Task: estimate the PBE0@PBE result for InGa5Al2N8 (I-4m2, #119).
Answer: calculated electronic band gap 3.62 eV

Q: What does GGA-PBEsol give for B3 zinc oxide?
A: The bulk modulus is 145 GPa.
In the lab, ZnO (zincite, P63mc) shows a bulk modulus of 141.1 GPa (adiabatic).

Task: estimate the GGA-PBE result for tantalum pentoxide (Cmmm, #65) ((001) biaxial strain, ε = -1.5%) (remark: doubtful).
Answer: effective mass of electrons 0.41 m_e

Q: What does GGA-PBE give for δ-tungsten mononitride ((0001) biaxial strain, ε = +3%) (remark: without LO-TO splitting)?
A: The highest Γ-point phonon frequency is 433 cm-1.

Q: What does GGA-PBEsol give for LiAlCo4Se8 (F-43m)?
A: The formation energy per atom is -0.49 eV atom⁻¹.

Task: estimate the optB88-vdW result for Ba3SnTi2O9 (P4/mmm, #123).
Answer: calculated electronic band gap 1.76 eV

Task: estimate the PET-OMat-S (machine-learned potential) result for a freestanding sheet of titanium disulfide (remark: without LO-TO splitting).
Answer: highest Γ-point phonon frequency 372 cm-1

Q: What does GGA-PBEsol give for V2HfCN2 (I4/mmm, #139)?
A: The single-crystal elastic constant C33 is 753.8 GPa, the single-crystal elastic constant C44 is 89.20 GPa, the Voigt-Reuss-Hill Poisson ratio ν_VRH is 0.284, the longitudinal wave velocity of the polycrystalline aggregate is 7.352 km/s, the transverse wave speed c_T in a polycrystalline solid is 4.040 km/s and the elastic-constant Debye temperature T_D is 626.8 K.

Task: estimate the PBE+U result for LiSr3VO6 (R-3c, #167).
Answer: average volume per atom 13.6 Å^3/atom

Task: estimate the AM05 result for Pd3Pt3GeSi2 (P-6, #174).
Answer: DOS within ~0.2 eV of E_F 0.204 states/eV per atom

Q: What does GGA-PBE give for a freestanding sheet of MgP2TiS6 (remark: not the ground state)?
A: The lattice parameter along the a axis is 6.094 Å, the ⟨d_NN⟩ is 2.171 Å and the z_max − z_min of the atomic positions is 3.183 Å.

Task: estimate the GGA-PBEsol result for Fe4CoMn (Pm, #6).
Answer: DOS within ~0.2 eV of E_F 1.178 states/eV per atom, spin polarization P close to the Fermi level 21.12 % and largest local magnetic moment (spin contribution) 2.388 Bohr magnetons

Q: What does GLLB-SC give for GaScAl2O6 (R3, #146) ((0001) biaxial strain, ε = -2.25%)?
A: The calculated electronic band gap is 8.17 eV.

Task: estimate the GGA-PBEsol result for KCs3BrICl2 (P4/mmm, #123) (+1.5% [001]/[100] shear strain).
Answer: ΔE vs. the undeformed cell 0.105 meV atom⁻¹ and shear stress 0.051 GPa

Task: estimate the PET-OMat-S+D3(BJ) (machine-learned potential) result for ordered Ge0.5Si0.5O2 (Cmmm, #65) ((001) biaxial strain, ε = +3%).
Answer: average volume per atom 9.1 Å^3/atom

Task: estimate the EAM (force field) result for TiNiAl2 (Pmc21, #26).
Answer: min. optical phonon freq. at Γ (imag. as negative) 101.1 cm-1